Computed values

Calculations on AlFe2O4 spinel with r²SCAN+U (remark: not an altermagnet) yield a spin polarisation of a current along its best direction of 0.00 %, a largest altermagnetic splitting of 0.00 eV and a mean altermagnetic splitting of 0.000 eV.

With r²SCAN+U, we obtain for V2NbCrLi2O8 in C2/c, no. 15 (remark: not an altermagnet, but too close in energy to one to be ranked) a spin polarisation of a current along its best direction of 0.00 %, a largest altermagnetic splitting of 0.00 eV and a mean altermagnetic splitting of 0.000 eV.

Calculations on MnLuF6 in I4/mmm, no. 139 with r²SCAN+U (remark: not an altermagnet) yield a spin polarisation of a current along its best direction of 0.00 %, a largest altermagnetic splitting of 0.00 eV and a mean altermagnetic splitting of 0.000 eV.

With r²SCAN+U, we obtain for MnCeCsCl7 in P42/mmc, no. 131 (remark: not an altermagnet) a spin polarisation of a current along its best direction of 0.00 %, a largest altermagnetic splitting of 0.00 eV and a mean altermagnetic splitting of 0.000 eV.